At the DFT (r2SCAN) level, ErNi2Al5 in Immm shows an atomic volume of 16 Å³ per atom. According to hybrid DFT (HSE06), Ru2TeO6 in P42/mnm has a computed direct band gap of 1.77 eV and a D_calc of 7.23 g/cc. At the DFT (r2SCAN) level, Fe5Si3 in I4/mcm shows a ΔE_f of -0.2 eV atom⁻¹. Measurements on Fe5Si3 (P63/mcm) find a formation enthalpy of -245 kJ/mol (298 K). At the DFT (r2SCAN) level, HfZn3 (221) in Fm-3m shows a workfunction of 4.6 eV. According to DFT (r2SCAN), Ag2MgSiS4 in I-42m has a net magnetization of 0.0 μB/atom. According to DFT (r2SCAN), the (011) surface of KAg(NO3)F in P212121 has a surface energy per unit area of 0.2 J m⁻². At the DFT (PBEsol) level, Co2Be (101) in I4/mcm shows a surface energy per unit area of 3.0 J m⁻². At the r2SCAN+rVV10 level, GaSnSb in P63/mmc shows a K_0 of 49 GPa. According to hybrid DFT (HSE06), BiMoO4 in C2/c has a computed bandgap energy of 0.0 eV. At the DFT (r2SCAN) level, Al2NbO5 in Pnnm shows an atomic volume of 11 Å³ per atom. At the DFT (r2SCAN) level, TiMn2Rh in P4mm shows a ΔE_f of -0.4 eV atom⁻¹. At the r2SCAN+U level, Mn4O5(OH)3 in Cm shows a computed bandgap energy of 0.2 eV. At the DFT (r2SCAN) level, K2Ba2SCl4 in P4/nmm shows a net magnetization of 0.0 μB/atom. According to r2SCAN+rVV10, NbO(SeO3)F in Pca21 has a D_calc of 4.36 g/cc, an energy above the lowest-energy combination of other phases of -14 meV/atom and a cohesion energy of 5.22 eV atom⁻¹. According to r2SCAN+U, hexagonal CuFeO2 has a computed bandgap energy of 1.4 eV. When CuFeO2 (delafossite, R-3m) is measured, the band gap is 1.5 eV (indirect, approximate). According to DFT (r2SCAN), CrNiC in C2/m has a maximum magnetic moment on an individual atom of 1.64 μ_B, a μ_0M_s of 0.00 T, a magnitude of the spin polarisation of the Fermi-level density of states of 0.00 % and an energy of the lowest non-ferromagnetic order relative to the ferromagnetic state of -41 meV per magnetic atom. At the r2SCAN+rVV10 level, Y2Zr2O2N2I3F in Pmmn shows an atomic volume of 21 Å³ per atom. At the a learned potential, on a structure that the potential relaxed and DFT didn't level, B13As3 in P1 shows a volume of the MLFF-optimized structure without DFT optimization of 9.80 Å³ per atom, a ΔE_f with both energy and relaxation from an ML potential instead of DFT of -0.105 eV atom⁻¹ and a machine-learned force field energy above the hull of competing phases (MLFF-optimised geometry, not optimised by DFT) of 96 meV/atom. According to r2SCAN+rVV10, chalcopyrite CdSnAs2 in I-42d has an atomic volume of 28 Å³ per atom. According to DFT (r2SCAN), Be2AlO2N in Cmc21 has a D_calc of 3.15 g/cc, an energy above the lowest-energy combination of other phases of 99 meV/atom and a cohesion energy of 6.04 eV atom⁻¹. At the PBEsol+DMFT at 600 K with U = 6.4 eV and a fixed double counting level, Co2Pt in P-3m1 (u: 6.4, double counting: fixed, kelvin: 600) shows a minimum of the magnetic-ion character at the VBM and at the CBM (DMFT, 0 if gapless or if the gap is set by a wide band) of 0.00 %. At the DFT (r2SCAN) level, CuWO3 in P-1 shows a D_calc of 7.31 g/cc, an energy above the lowest-energy combination of other phases of 37 meV/atom, a cohesion energy of 5.89 eV atom⁻¹ and an electronic density of states at the Fermi level N(E_F) of 0.09 per eV per atom. According to DFT (r2SCAN), AcCo2Ni3 in Pmma has an atomic volume of 15 Å³ per atom. According to DFT (r2SCAN), Zr3CoZn in P4/mmm (remark: the magnetic order is undecided) has a maximum magnetic moment on an individual atom of 1.51 μ_B, a μ_0M_s of 0.12 T, a magnitude of the spin polarisation of the Fermi-level density of states of 14 % and an energy of the lowest non-ferromagnetic order relative to the ferromagnetic state of 1 meV per magnetic atom.